Li2InAlSeS3 (P1) by HSE06 -> calculated band gap 3.78 eV
rhombohedral MoS2, under uniaxial strain of +3% in the [0001] direction, other dimensions fixed by TASK -> calculated band gap 1.22 eV
geikielite (MgTiO3) (R-3), -4.5% uniaxial strain along [0001] by HSE06 -> calculated band gap 5.10 eV; vs experiment: unstrained MgTiO3 (R-3): band gap 3.7 eV (298 K)
CuAgRhTa (F-43m, no. 216), using the TaRhCoCu cell parameters by HISS -> calculated band gap 0.00 eV
Sc3In2P5 (C2/m, no. 12) by HSE06 -> calculated band gap 0.00 eV
beta-NaN3 by HSE06 -> calculated band gap 5.46 eV
MoW4C4 (I4/m, no. 87) by r2SCAN+rVV10 -> calculated band gap 0.00 eV
BeCd3S2Te2 (P3m1, no. 156), at p = 6 GPa by MVS -> calculated band gap 1.26 eV
As2S3 (C2/m, no. 12) by HSE06+D3(BJ) -> calculated band gap 1.44 eV; vs experiment: As2S3 (amorphous): optical gap 2.4 eV (298 K, Tauc gap, approximate, optical absorption)
Mg3Zn2O5 (R-3m) by WC -> calculated band gap 2.86 eV
pyrite-type SnO2 (Pa-3), +2.25% shear strain between [110] and [001] by HISS -> calculated band gap 4.06 eV; vs experiment: SnO2 (P42/mnm): band gap 3.5 eV (n-type electrode)
tetragonal InAgSe2 by r2SCAN+D4 -> calculated band gap 0.41 eV; vs experiment: band gap 1.24 eV (chalcopyrite, 300 K)
alpha-Sn (Fd-3m), +6.75% shear strain between [110] and [001] by vdW-DF3-opt2 -> calculated band gap 0.00 eV; vs experiment: unstrained Sn (α, Fd-3m): band gap 0.0 eV (0 K)
Al2InBP4 (R3m, no. 160), at p = 8 GPa by PBEsol+D3 -> calculated band gap 0.00 eV
Ba2LaRuO6 (R-3), -1% uniaxial strain along [0001] by HSE06 (remark: not the ground state) -> calculated band gap 2.23 eV
L12 CoNi3 (Pm-3m, no. 221) by PBEsol+DMFT -> calculated band gap 0.00 eV